Calculated properties

orthorhombic InMg2AsN4 [Pmn21] | DFT-PBEsol | shear modulus (VRH average): 68.34 GPa | Hill Young's modulus EH: 176.1 GPa | ω_max(Γ) of the simulation cell: 759.1 cm-1 | polycrystalline Poisson's ratio ν (Hill average): 0.289 | longitudinal sound speed in the polycrystalline material: 6.947 km/s | shear sound speed (polycrystalline): 3.787 km/s
tetragonal Pd6HfCa [P4/mmm], Na(Ca), 1 out of 4 | DFT-HSE06 | average DOS within approximately ±0.4 eV of the Fermi level: 0.332 states/eV per atom
ZrCo2P2 [P-3m1] | DFT-r2SCAN | ΔEf: -0.93 eV/atom
wurtsalt ZrZnN2, (11-20)-oriented surface, t_film = 9.8 Å | DFT (LDA) | VBM depth below vacuum: 4.72 eV